Calculated properties

According to PET-MAD-S 1.6 (machine-learned potential), InY3Al2N6 [P3m1] has a lowest Γ-point phonon frequency excluding acoustic modes (imaginary reported as negative) of 52.19 1/cm.
According to DFT-r2SCAN, Ga4PSb3 [Pmm2] (on the lattice of In4PSb3) has a DOS near E_F (about ±0.2 eV) of 0.025 states/eV per atom, a Hill shear modulus of 25.63 GPa, a VRH-averaged elastic modulus E of 51.73 GPa, a Poisson's ratio ν_H in the Hill approximation of 0.009, a polycrystalline P-wave velocity of 3.472 km/s and a polycrystalline transverse sound velocity of 2.444 km/s.
According to DFT-HSE06, RbCuTe [P4/nmm] (+1% biaxial strain in the (001) plane) has a theoretical minimum direct energy gap of 1.187 eV.
At the PBE+D3(BJ) level, BVCSn [R3m] shows a density of 6.468 g/cm³, a ⟨d_NN⟩ of 1.982 angstrom, a lattice parameter a of 2.846 angstrom, a cell length c of 21.12 angstrom and an average of the 13 shortest interatomic distances from the Sn site of 2.934 angstrom.
At the DFT-PBEsol level, GeSi7 [R3m] shows an effective mass of electrons of 0.26 m0.
At the PBEsol+U level, ilmenite-type MnSnO3 [R-3] (at p = 9 GPa) shows a magnetic moment of 0.00 μB/atom.
According to DFT-r2SCAN, orthorhombic LaCrO3 (at the lattice parameters of YCrO3) has a magnetic moment of 0.60 μB/atom.
At the DFT-HSE06 level, TlInI2 [P4/mmm] shows a theoretical band gap of 1.40 eV.
At the DFT-PBE level, SrCaTiO4 [I4mm] (-3% (001) biaxial strain, out-of-plane dimension fixed) shows a ⟨d_NN⟩ of 2.049 angstrom, a minimum first-shell coordination distance d_min of Sr of 2.359 angstrom and a d_max from Sr to its first coordination shell of 2.676 angstrom.
At the PBE+D3(BJ) level, HgZnS2 [P3m1] shows a formation energy per atom of -0.58 eV atom⁻¹.
At the MACE-MPA-0 (machine-learned potential) level, HfTiNb2Si8 [Imm2] shows an atomic volume of 15.1 Å³ per atom.
At the DFT (LDA) level, a 2D sheet of HfZr2Se6 shows a CBM depth below vacuum of 5.35 eV.